DFT results

Formula & Space group & Case & Functional & Computed band gap [eV] \\
\hline
tetragonal Ag$_2$Au & No. 139 & biaxially strained by +1% in the (001) plane & HLE17 & 0.00 \\